Calculated properties

double perovskite La₂FeCoO₆ (space group R3̄, no. 148), -2.25% uniaxial strain along [0001], other dimensions held
functional: DFT-HSE06
calculated E_gap: 2.95 eV

K₄HF₃ (space group Pm3̄m, no. 221)
functional: B1WC
calculated E_gap: 5.40 eV

V2Mo2O7 (space group C2/m)
functional: DFT-r2SCAN
calculated E_gap: 0.00 eV

Sb₂AsS₂ (space group C2/m, no. 12), +3% biaxial strain in the (100) plane
functional: HSE06+D3
calculated E_gap: 0.85 eV

beryllium peroxide (BeO₂) (space group Pa3̄, no. 205)
functional: TM
calculated E_gap: 4.23 eV

germanium disulfide (GeS₂) (space group I4̄2d, no. 122), +1.5% uniaxial strain along [001]
functional: RS-DDH
calculated E_gap: 4.10 eV
experimental value: unstrained GeS2 (amorphous): optical gap 3.07 eV (298 K, Tauc gap)

Tl₂AuI₃Br₂ (space group P1̄, no. 2)
functional: GW (G0W0 from r²SCAN)
calculated E_gap: 1.05 eV

TiCoSi (space group Pnma), -2% uniaxial strain along [100]
functional: LDA (VWN)
calculated E_gap: 0.00 eV

CoMn₇ (space group Fm3̄m, no. 225)
functional: DFT-r2SCAN
remark: not the ground state; doubtful
calculated E_gap: 0.00 eV

SnSTe (space group Pm, no. 6), Pm order with 63% unlike pairs
functional: DFT-HSE06
calculated E_gap: 0.00 eV

Ba₂ZnBi₂ (space group Ibam, no. 72), +2.4% uniaxial strain along [010], other dimensions held
functional: DFT-HSE06
calculated E_gap: 0.62 eV

ordered Ga₀.₂₅Al₀.₇₅P₀.₅As₀.₅ (space group Amm2, no. 38), -2.4% biaxial strain in the (010) plane
functional: HISS
calculated E_gap: 2.03 eV